vdW-DF3-opt1 predicts that AlIn7 (space group P-6m2) has a density of electronic states g(E) within roughly 0.4 eV on either side of the Fermi level of 0.457 states/eV per atom.

HSE12 gives neutral Cu_Mg in Mg₂YCu₉ (space group C2/m, #12) (36-atom cell) a density of electronic states g(E) within roughly 0.4 eV on either side of the Fermi level of 0.292 states/eV per atom.

HSE06 predicts that In₄NPAs₂ (space group P-42m, #111) has a density of electronic states g(E) within roughly 0.4 eV on either side of the Fermi level of 0.086 states/eV per atom.

PBEsol gives neutral V_Ni in Rb₄NiO₄ (space group C2/m, #12) (36-atom cell) (remark: doubtful) a density of electronic states g(E) within roughly 0.4 eV on either side of the Fermi level of 0.620 states/eV per atom, a spin polarisation near the Fermi level of -31.49 % and a cell spin magnetic moment of 5.245 Bohr magnetons.

LDA gives Bi substituting for Ca in CaCuO2 (space group P4/mmm) (1 in 8) a density of electronic states g(E) within roughly 0.4 eV on either side of the Fermi level of 0.164 states/eV per atom.

r2SCAN gives Pt_Ir (site 1 of 2) in Ti₂MnIr₂NiAl₂ (space group P-4m2, #115) (1 in 8) a density of electronic states g(E) within roughly 0.4 eV on either side of the Fermi level of 0.373 states/eV per atom.

HISS gives Ni_Pd in Pd₃In₇ (space group Im-3m, #229) (1 in 12) a density of electronic states g(E) within roughly 0.4 eV on either side of the Fermi level of 0.178 states/eV per atom.

vdW-DF-cx predicts that I_Te in ordered YTe₀.₅S₀.₅ (space group R3m, #160) (1 in 13) (remark: doubtful: the average over energy may be far from the value at the Fermi level itself, and can even change the other way) has a density of electronic states g(E) within roughly 0.4 eV on either side of the Fermi level of 0.389 states/eV per atom.

LDA gives orthorhombic Cu₂GeSe₃ (space group Imm2, #44) (remark: doubtful: the average over energy may be far from the value at the Fermi level itself, and can even change the other way) a density of electronic states g(E) within roughly 0.4 eV on either side of the Fermi level of 0.206 states/eV per atom.

r²SCAN+rVV10 predicts that Fe_Pt (site 1 of 2) in VPt₃S₈ (space group P-3m1, #164) (1 in 9) (remark: doubtful: the run may have ended in a false, metastable or unconverged electronic or spin state) has a density of electronic states g(E) within roughly 0.4 eV on either side of the Fermi level of 0.347 states/eV per atom, a spin polarisation near the Fermi level of 33.44 %, a cell spin magnetic moment of 5.062 Bohr magnetons and a maximum site-projected spin moment of 1.745 Bohr magnetons.

PBEsol predicts that SrAu₂Sn₂ (space group P-1, #2) has a density of electronic states g(E) within roughly 0.4 eV on either side of the Fermi level of 0.385 states/eV per atom.

HSE06 gives a neutral Sc vacancy (14-fold site) in MgSc4RuGa2 (space group R-3m) (32-atom cell) a density of electronic states g(E) within roughly 0.4 eV on either side of the Fermi level of 0.381 states/eV per atom.

LDA gives Hf₂S₂SeTe (space group Pm, #6) a density of electronic states g(E) within roughly 0.4 eV on either side of the Fermi level of 0.160 states/eV per atom.

r2SCAN gives neutral V_Zr in Zr₂Ir₃In₂ (space group R-3m, #166) (28-atom cell) a density of electronic states g(E) within roughly 0.4 eV on either side of the Fermi level of 0.404 states/eV per atom.

HSEsol predicts that Au₄In₄SnBi₃ (space group Pm, #6) has a density of electronic states g(E) within roughly 0.4 eV on either side of the Fermi level of 0.331 states/eV per atom and a mixing energy relative to AuInBi and AuInSn in the R-3m structure of 4.736 meV/atom.

PBEsol gives Nb2In (space group P21/m) (remark: doubtful: it relaxed to a cell whose proportions differ from the given one's by over 8%) a density of electronic states g(E) within roughly 0.4 eV on either side of the Fermi level of 0.705 states/eV per atom.